compound; symmetry; system; theory; remark; result
Si–N bond scission by aqueous HF/H3PO4 in the SiN_x model cluster Si(NH2)2(OH)-N(SiH3)2; -; 3 additional explicit water molecules, 1 M preassociated etchant, associative pathway; ωB97M-V/C-PCM//B3LYP-D4; "this method missed its lab check; the change with temperature is unreliable; probably overstates the barrier, as another protonated group would leave first; ωB97M-V's Si-N barriers are far below those from measured etch rates"; "log10 k (Eyring, per bond, k in s⁻¹, 80 °C, 1 M preassociated etchant) 4.0; log10 k (Eyring, per bond, k in s⁻¹, 160 °C, 1 M preassociated etchant) 5.4"
the aqueous cleavage of the Si-O bond of Si(CH3)(OH)2-OSiH3 (a cluster model of a low-k organosilicate) by OH⁻; -; no further explicit waters, etchant at 1 mol/L, associative path; PBE0-D3(BJ)/SMD//B3LYP-D4; "this method missed its lab check; with so few waters the barrier may be far off"; "Gibbs energy of activation at 25 °C taken as the largest increase from the reactants or any preceding minimum 62.3 kJ/mol; log10 of the pseudo-first-order Eyring rate constant per bond in s⁻¹ at 25 °C and 1 mol/L etchant 1.9"
IrCl(CO)3 adsorbed on Si-terminated IrSi(011) (axes b < a < c) precovered with 3.8 N(CH3)2 per nm²; -; surface cell area 1.57 nm²; rev-vdW-DF2; it may split as it lands; "q_ads (Bader) -1.51 e; ΔΦ (after minus before adsorption) 0.44 eV; highest harmonic vibrational frequency of the adsorbate 1960 1/cm"
perovskite cell of 8 SrTiO3 units with co-substitution of 2 Sr by Ba and 2 Ti by Zr; -; single SQS, relaxed to zero stress; HSE06 on r2SCAN+rVV10 geometries; not checked against measurements; formation energy relative to 0.75 perovskite SrTiO3 + 0.25 perovskite BaZrO3 123.3 meV per formula unit
reaction of HBr with Ga(OH)2(H2O)–PH2 (model compound for GaP) that cleaves the Ga–P linkage in aqueous solution; -; with 3 extra waters treated explicitly, 1 mol L⁻¹ preassembled etchant, metal first coordinates the incoming group; ωB97M-V/SMD//B3LYP-D4; "this method missed its lab check; the vibrations don't confirm a saddle; includes the metal's uptake of water; the metal may hold too few waters"; electronic energy change from the separated reactants to the first transition state (forming the Ga-Br bond) -85.3 kJ/mol
amorphous indium gallium zinc oxide with an atomic ratio of In:Ga:Zn = 1:3:6; -; "Zn atom (bonded to 4 O; 3.73 Å from the defect) at an O vacancy (charge +2; the missing O was bonded to 1 Ga and 3 Zn; nearest metals Zn at 2.0 Å, Zn at 2.5 Å, Zn at 2.8 Å, Zn at 2.8 Å and Ga at 3.0 Å)"; HSE06 on r2SCAN geometries; "such values missed their lab check; a learned potential made the glass; includes a lasting rearrangement of the glass"; ⁶⁷Zn quadrupolar coupling constant C_Q -21.7 MHz
θ-Al2O3; -; Si–Hf defect pair (Si_Al–Hf_Al), charge +1, spin 1/2, on the Al site with 4 O at a mean 1.77 Å and the Al site with 6 O at a mean 1.93 Å, about Cs symmetry, nucleus: Al with 6 O at 1.84 to 2.01 Å, 4.38 Å from the atom with the most spin; PBEsol on HSE06 geometries; "this charge is never the stable one; the isotropic part lacks core polarization"; "²⁷Al isotropic hyperfine coupling constant 46.9 MHz; axial part b of the aluminum-27 hyperfine interaction (A∥ = A_iso + 2b) 1.44 MHz"
amorphous indium gallium zinc oxide with an atomic ratio of In:Ga:Zn = 3:2:1; -; In atom (bonded to 6 O at 2.06 to 2.40 Å), defect-free quenched configuration #3; r2SCAN with semicore states; "such values missed their lab check, which had only other elements; a learned potential made the glass"; ¹¹⁵In quadrupolar coupling constant C_Q -226 MHz
S diffusion along the coincidence interface of Ru(0001) with Si-terminated 3C-SiC(111); -; domain-matched at 4:3 surface unit cells, 30° twist, SiC carrying strains of 1.4% and 1.4%; r²SCAN; "this method missed its lab check; an idealized interface"; "energy of substitutional S above the most favourable S configuration there 0.00 eV; energy difference between the substitutional S–vacancy pair on Ru sites and the most stable state of S there 1.07 eV; relative stability of the S interstitial/interstitialcy (energy above the lowest-energy S state there) 1.36 eV"
VSi2; P6222; He trapped at a vacancy of Si, He next to 7 Si and 5 V; r²SCAN; -; "d_min(He-Si) 2.41 angstrom; d_min(He-V) 2.56 angstrom; He offset from the closest perfect-lattice Si position (a vacancy) 0.26 angstrom"
Si; -; interstitial Ti atom, charge 0, spin 1, about C3v symmetry, nucleus: Si with 4 Si at 2.36 Å, 5.96 Å from the atom with the most spin, mean of 3 alike; r2SCAN on HSE06 geometries; "the ground state is unsure; the isotropic part lacks core polarization"; "²⁹Si isotropic hf coupling (Axx + Ayy + Azz)/3 4.08 MHz; anisotropic HF interaction constant b for ²⁹Si (defined by A∥ = a + 2b) -0.10 MHz"
monoclinic HfO2; P21/c; Y on Hf's site next to interstitial H, in its lowest form at each charge; HSE; not checked against measurements; "lowest eigenvalue of the elastic dipole tensor in charge state 0 (positive for lattice expansion) 5.8 eV; intermediate eigenvalue of the elastic dipole tensor in charge state 0 (positive for lattice expansion) 9.6 eV; largest eigenvalue of the defect force-dipole tensor at charge 0 (positive when the defect expands the lattice) 14.9 eV"
amorphous InGaZnO4 with a surface OH density of 6.9 nm⁻²; -; band of the symmetric C-H stretch of CH3 bonded to C (3 modes per cell) at the reacting site before the step O-SiH2(NHtBu)* + H2O → O-SiH2(OH)* + tBuNH2 (earlier: SiH2(NHtBu)2 binds at O-H and loses NHtBu as tBuNH2), cell area 1.2 nm²; rev-vdW-DF2; one small patch, and a learned potential made the glass; mean length of the bonds involved in the stretch 1.104 angstrom
3C-SiC; F-43m; Sb on Si's site next to a vacancy of Si, in the lowest form on its migration path; HSE; not checked against measurements; "algebraically smallest eigenvalue of Pij, the elastic dipole tensor, in the +1 charge state with EF at the valence-band edge (positive if the crystal expands) -21.8 eV; median eigenvalue of Pij for q = +1 and EF = Ev (positive = lattice expansion) -0.3 eV; largest eigenvalue of the defect force-dipole tensor at charge +1, with the Fermi level at the valence band edge (positive when the defect expands the lattice) 13.3 eV"
SnS2; P-3m1, No. 164; 1T, tension along [2-1-10], other stresses relaxed; r2SCAN+rVV10; past the first instability in r2SCAN+rVV10; "length of the most stretched Sn–S bond at 32.5% tensile strain 2.952 angstrom; length of the most stretched Sn–S bond at 35% tensile strain 2.986 angstrom"
clean rutile TiO2(110); -; ordered monolayer of the thiol C10H5F17S (R-SH → RS* + H*, R = 1H,1H,2H,2H-perfluorodecyl, H* on a surface anion), molecular coverage 2.61 nm⁻², 1 per periodic cell; BEEF-vdW on rev-vdW-DF2 geometries; "not checked against measurements; sensitive to the slab's thickness"; reaction energy per molecule relative to the uncoated surface and gas-phase molecules (negative = favorable) -1.27 eV
AlN; -; S–Li defect pair (S_N–Li_Al), global-minimum configuration found for each charge state; HSE; "its two charges lie on unlike sites or axes; not checked against measurements"; "(+1/0) charge transition level above the VBM at -1.5% hydrostatic volume change 0.826 eV; (+1/0) charge transition level above the VBM at +1.5% hydrostatic volume change 0.838 eV; thermodynamic transition level ε(+1/0) relative to the valence band maximum under -2% biaxial strain in the (001) plane 0.984 eV; thermodynamic transition level ε(+1/0) relative to the valence band maximum under +2% biaxial strain in the (001) plane 0.718 eV; (+1/0) charge transition level above the VBM at -1% strain under uniaxial stress along [100], most favorable defect orientation 0.870 eV; (+1/0) charge transition level above the VBM at +1% strain under uniaxial stress along [100], most favorable defect orientation 0.806 eV"
zinc-blende GaAs; F-43m; Cu on Ga's site next to N on As's site, in its lowest form at each charge; DD-r2SCAN; -; "E(-1/-2) - E_VBM 0.53 eV; pressure dependence of the (-1/-2) level above EV, d(ET − EV)/dP 5 meV/GPa; pressure coefficient of the (-1/-2) transition level relative to the conduction band, as depth below the CBM 109 meV/GPa"
SiH3CH3* on Si-terminated NbSi2(10-12) precovered by CH3O* at 7.8 nm⁻²; -; surface cell area 1.53 nm²; RPBE//rev-vdW-DF2; "the same calculation in rev-vdW-DF2 missed its lab check on clean surfaces; the surface itself rearranges; an adsorbed state may be short-lived; it binds differently on the clean surface"; ΔE_ads relative to the clean surface (positive = weaker adsorption) 0.24 eV
reaction Co(acac)3(g) + 2 SiH4(g) → CoSi2(s) + 3 CH3CCH(g) + 6 CO(g) + 17/2 H2(g); -; acac: acetylacetonate; r2SCAN+rVV10//rev-vdW-DF2; this method missed its lab check, putting depositions too far uphill; "ΔE_elec of reaction 15.04 eV; ΔG_rxn (200 °C, each gas at 1 bar) 3.17 eV; ΔG_rxn (300 °C, each gas at 1 bar) 1.07 eV; ΔG_rxn (400 °C, each gas at 1 bar) -1.04 eV"
*CH2CCH2 → *CH2CCH + *H over Co(0001); -; -; rev-vdW-DF2; "this method missed its lab check; the program warned about an electronic state; the saddle is mainly another motion than the bond's breaking"; energy barrier for the surface reaction from the adsorbed initial state 0.24 eV
the aqueous cleavage of the Hf-O bond of Hf(OH)3-OTi(OH)3 (a cluster model of doped or mixed HfO2) by HF with H3O⁺; -; 3 further explicit waters, etchant at 1 mol/L, its parts already together, a path on which the metal first binds the new group; B3LYP-D4/C-PCM; "this method missed its lab check; the metal has fewer neighbors than in many solids, so may react far more easily than its film; the metal may hold too few waters; ωB97M-V's barriers on metals are below measured ones; forms with a further bridge, which can be much lower, were left out"; free-energy increase ΔG at 25 °C between the two states identified by ωB97M-V as setting the barrier 69.4 kJ/mol
OH-terminated α-cristobalite SiO2(101) bearing 4.9 single Si–OH groups per square nanometer; -; "O atom (in C2H7O3Si; bonded to 2 O) of the adsorbed product of the step O-SiHMe2* + O3 → O-SiMe2(OOOH)* (earlier: SiH2Me2 binds at O-H and loses H as H2), surface coverage 0.61 nm⁻²"; r2SCAN ΔSCF on r2SCAN+rVV10 geometries; "not checked against measurements; the product may have lower forms"; initial-state part of the O 1s shift (relative to O bonded to 2 O in gaseous O3) -4.67 eV
a regular Ge-Ge bond with added 2 H near the interface of GeO2 on Ge(001) (model 2); -; 0.0 Å into the Ge from interface 1; HISS; "one site in one model; the passivant doesn't stay bonded at the defect; the defect moves or rebonds away from this site; the same calculation in HSE06 missed its lab check"; Fermi energy relative to the Ge VBM at which charge states +2 and 0 are equally stable 0.03 eV
GaN; -; substitutional Bi on the Ga site, q = +2, defect density 1×10²⁰ cm⁻³, without phonon-carrier scattering, orientational average; HSE06 (partly with r2SCAN force constants) + T-matrix and Boltzmann transport; "the same calculation in r2SCAN missed its lab check on dopants that give free carriers; the defect's scattering is probably a little low; from a small supercell, whose images affect the defect strongly"; κL (300 K, defect IFC perturbation only) 170 W/(m K)
amorphous Si2N2O with 1.7 NH2, 3.4 OH and 3.4 NH per nm²; -; etch step (*NH)2(*O)Si(OH) + HF(g) + HF(g) → (*NH)2SiF(OH) + *OH + HF(g) (HF breaking the Si-O back bond, with a second HF as the proton's relay), at the Si that starts bonded to O at 1.62, O at 1.66, N at 1.70 and N at 1.73 Å, whose 1.66 Å bond breaks, 1.18 nm² cell; r2SCAN+rVV10; "one patch of a glass that a learned potential made; one site of one small amorphous model; the surface is metastable, as it has a lower form"; TS Hirshfeld charge (reacting Si atom) 0.55 e
a free-standing (001) film of 2 cation layers cut from polar orthorhombic (Pca21) ZrO2; -; polar axis c, 1×2 cell, with 1 × (O²⁻ added on the positive face and O²⁻ taken off on the negative face) per 53 Å² cell, faces named by its polarization as cut; r2SCAN on r2SCAN+rVV10 geometries; "not checked against measurements; the film left that phase as it relaxed, and what it became depends on the search"; "slab energy in excess of the bulk crystal divided by the total area of both surfaces 1.166 J/m^2; ΔE_tot w.r.t. the bulk P21/c phase 1021.2 meV per cation; vacuum level of the positively polarized surface relative to the negatively polarized surface 0.00 eV"
zinc- and tin-codoped wurtzite GaN, with 25% and 25% of cation sites occupied, respectively; -; fully relaxed Ga24Zn12Sn12N48 supercell, one special quasi-random structure; HSE; not checked against measurements; kt² 2.7 %
the reaction SiH4* → SiH3* + H* on Ni/Si-terminated NiSi(111) precovered with 2.6 PF3 per nm²; -; 1.16 nm² cell; harmonic transition-state theory on rev-vdW-DF2; this method missed its lab check on clean surfaces' barriers; "lg(k_fwd/s⁻¹) at 200 °C 9.3; lg(k_fwd/s⁻¹) at 300 °C 9.7; lg(k_fwd/s⁻¹) at 400 °C 10.0; log10 of the reverse rate coefficient in s⁻¹ per surface site at 300 °C, for unit coverages of the reacting species -0.7; log10(reaction probability per collision from the gas) at 300 °C, site blocking by the layer ignored -2.4"
aqueous reaction SiF3-N(SiH3)2 + F⁻ (Si–N cleavage, SiN_x cluster model); -; 2 extra explicit H2O, [etchant] = 1 M, associative pathway; r2SCAN-D4/SMD//B3LYP-D4; "this method missed its lab check; ωB97M-V's Si-N barriers are far below those from measured etch rates"; "Gibbs energy of activation at 25 °C taken as the largest increase from the reactants or any preceding minimum 39.7 kJ/mol; log10 of the pseudo-first-order Eyring rate constant per bond in s⁻¹ at 25 °C and 1 mol/L etchant 5.8"
one Co adatom on strained Au(111) (εxx = εyy = +3%); -; -; transition-state theory on r2SCAN+rVV10; not checked against measurements; "site-to-site jump frequency per path along the easiest direction at 25 °C 4.9e+10 s⁻¹; site-to-site jump frequency per path along the easiest direction at 100 °C 1.1e+11 s⁻¹"
amorphous indium gallium zinc oxide with an atomic ratio of In:Ga:Zn = 2:3:1; -; "Ga atom (with a share of the trapped electrons; neighbours O at 1.88, 1.90 and 1.95 Å; nearest metal In at 2.63 Å; 1.7 Å from the defect) at an O vacancy (charge 0; the missing O was bonded to 1 In, 2 Ga and 1 Zn; nearest metals In at 1.6 Å, Ga at 1.7 Å, Ga at 2.3 Å, Zn at 2.8 Å and Ga at 3.4 Å)"; HSE06 on r2SCAN geometries; "such values missed their lab check; a learned potential made the glass"; "⁷¹Ga quadrupolar coupling constant C_Q -13.7 MHz; asymmetry parameter η of the electric field gradient tensor 0.41"